Calculated properties

compound, symmetry, system, functional, result
Ga2InPAs2, "P3m1, no. 156", +1% uniaxial strain along [11-20], DFT (PBE), lattice constant a 4.108 Å; lattice constant c 10.11 Å; density 4.859 g/cm³; mean distance to the nearest neighbour 2.496 Å; shortest distance from In to its first shell of neighbours 2.578 Å; longest distance from In to its first shell of neighbours 2.598 Å
ordered NiGe0.25Si0.75, "Pm, no. 6", -0.75% uniaxial strain along [001], DFT (LDA), lattice constant a 5.097 Å; lattice constant b 3.376 Å; lattice constant c 5.481 Å; density 6.896 g/cm³; mean distance to the nearest neighbour 2.254 Å; shortest distance from Ni to its first shell of neighbours 2.233 Å
VTiNb2O8, "Pmmm, no. 47", -, DFT (PBEsol), lattice constant a 2.952 Å; lattice constant b 6.640 Å; lattice constant c 6.697 Å; density 5.220 g/cm³; mean distance to the nearest neighbour 1.981 Å; shortest distance from Ti to its first shell of neighbours 1.980 Å
Pt6Co5Fe, "Cmmm, no. 65", +3% biaxial strain in the (001) plane, DFT (PBE), lattice constant a 5.561 Å; lattice constant b 23.08 Å; lattice constant c 2.652 Å; density 14.84 g/cm³; mean distance to the nearest neighbour 2.652 Å; shortest distance from Pt to its first shell of neighbours 2.652 Å
Hf2ZrSSe5, "P3m1, no. 156", +1% uniaxial strain along [0001], r2SCAN+rVV10, lattice constant a 3.742 Å; lattice constant c 18.62 Å; density 6.436 g/cm³; mean distance to the nearest neighbour 2.649 Å; shortest distance from Se to its first shell of neighbours 2.667 Å; longest distance from Se to its first shell of neighbours 2.683 Å
ordered In0.125Al0.875N, "Cm, no. 8", +1.6% uniaxial strain along [100], DFT (PBEsol), lattice constant a 21.44 Å; lattice constant b 3.148 Å; lattice constant c 5.475 Å; density 3.877 g/cm³; mean distance to the nearest neighbour 1.907 Å; shortest distance from In to its first shell of neighbours 2.071 Å
ordered W0.25Mo0.75Te2, "Pmm2, no. 25", +1% uniaxial strain along [001], rev-vdW-DF2, lattice constant a 3.527 Å; lattice constant b 14.04 Å; lattice constant c 6.185 Å; density 8.090 g/cm³; mean distance to the nearest neighbour 2.733 Å; shortest distance from Te to its first shell of neighbours 2.731 Å
InGaO3, R32, -, DFT (PBEsol), lattice constant a 5.283 Å; lattice constant c 13.91 Å; density 6.891 g/cm³; mean distance to the nearest neighbour 2.031 Å